Calculated properties

TiNi2Pt2 (space group P2/m), 1 + 1 superlattice by HSE -> density of states within about 0.4 eV of the Fermi energy 0.421 states/eV per atom, DOS spin polarization near E_F -9.67 %, largest local spin magnetic moment μ_spin 1.428 μ_B